Computed values

Mo (molybdenum) [Im-3m, #229], ordered alloy with phosphorus at a site fraction x = 1/16 on the molybdenum sublattice, Mo$_{15}$P (Pm-3m), neutral cell, [100] uniaxial tension with lateral and shear stresses relaxed / RPBE (remark: not checked against measurements; earlier instabilities weren't tested) / theoretical tensile strength, taken at the first true-stress peak 21.7 GPa / engineering strain corresponding to the ideal tensile strength 12.5 % / change in ideal tensile strength relative to the pure host -20.9 %
TiN (titanium nitride) [Fm-3m, #225], ordered alloy with tungsten at a site fraction x = 1/8 on the titanium sublattice, neutral Ti7WN8 cell of symmetry Fm-3m, in tension along [100], other stresses relaxed / r2SCAN (remark: not checked against measurements; earlier instabilities weren't tested; the pure host has one before its peak) / theoretical tensile strength, taken at the first true-stress peak 34.0 GPa / engineering strain corresponding to the ideal tensile strength 13.6 %
Ti5Si3 [P63/mcm], Mn5Si3-type structure, in tension along [0001], other stresses relaxed / PBEsol (remark: the same calculation in r2SCAN missed its lab check; in r2SCAN an instability sets in before the peak) / theoretical tensile strength, taken at the first true-stress peak 26.1 GPa
Pd-Al compound Pd$_{2}$Al$_{3}$ [P-3m1, #164], D5₁₃ structure, uniaxial tension along [2-1-10], all other stress components relaxed / RPBE (remark: the same calculation in r2SCAN missed its lab check; in r2SCAN an instability sets in before the peak) / theoretical tensile strength, taken at the first true-stress peak 17.3 GPa
RuSi (ruthenium monosilicide) [Pm-3m, #221], pulled along [111] under a steady isostatic pressure of 8 GPa, otherwise free to deform, stress and strain zeroed after pressurization / PBEsol (remark: not checked against measurements; in r2SCAN an instability sets in before the peak) / theoretical tensile strength, taken at the first true-stress peak 25.8 GPa / engineering strain corresponding to the ideal tensile strength 27.5 %
Ru (ruthenium) [P6$_{3}$/mmc, #194], ordered V-for-Ru substitution (1 per 16 Ru sites), neutral Ru$_{15}$V supercell, space group P-6m2, uniaxial tension along [0001], all other stress components relaxed / r2SCAN (remark: not checked against measurements; earlier instabilities weren't tested; the pure host has one before its peak) / theoretical tensile strength, taken at the first true-stress peak 42.0 GPa / engineering strain corresponding to the ideal tensile strength 10.5 % / change in ideal tensile strength relative to the pure host -7.7 %
Cu (copper) [Fm-3m, #225], ordered alloy with lead at a site fraction x = 1/16 on the copper sublattice, neutral Cu$_{15}$Pb cell of space group Im-3m, uniaxial tension along [110], other stress components relaxed / r2SCAN (remark: not checked against measurements; earlier instabilities weren't tested) / theoretical tensile strength, taken at the first true-stress peak 3.76 GPa / engineering strain corresponding to the ideal tensile strength 6.8 % / change in ideal tensile strength relative to the pure host -30.8 %
HfB2 [P6/mmm], AlB2-type structure, in tension along [0001], other stresses relaxed / r2SCAN (remark: this method missed its lab check) / theoretical tensile strength, taken at the first true-stress peak 58.8 GPa / ratio of theoretical strength to Young's modulus (σ$_{th}$/E) 0.140